Computed values

According to AM05, V_Cu (q = 0) in KCuHfS3 (potassium copper hafnium sulfide) (Cmcm) (36-atom cell, chemical potentials of the pure elements) (remark: doubtful: it includes the strain energy of another functional's geometry) has a formation energy of 1.2 eV.